| formula | system | method | remark | transition level above valence band of amorphous Al2O3 (-1/-2) [eV] |
|---|---|---|---|---|
| O-vacancy defect near the interface of an amorphous Al₂O₃ film on amorphous SiO₂ | depth in a-Al₂O₃ = 1.2 Å, relative to interface 2 | r2SCAN | one site in one model; one charge is only metastable; the glass itself may hold the carrier; the same calculation in HSE06 missed its lab check | 4.52 |